Computed values

K2MgZnF6 (Fm-3m)
functional: r²SCAN
remark: doubtful: it includes the strain energy of another functional's geometry
mixing enthalpy with respect to Pm-3m KZnF3 and Pm-3m KMgF3: 2.252 meV atom⁻¹